crystal & system & method & remark & core-level Al 2p3/2 binding-energy shift (relative to Al bonded to 3 C in gaseous AlMe3, after adding the adsorbate-free surface's work function) [eV] \\
\hline
bare Mo(110) & Al atom (in C2H6Al; bonded to 2 C, and to 3 Mo of the surface) of the adsorbed product of the step AlMe3 → AlMe2* + Me*, coverage 0.89 per nm² & RPBE ΔSCF on r2SCAN+rVV10 geometries & not checked against measurements; the product may have lower forms & -2.57 \\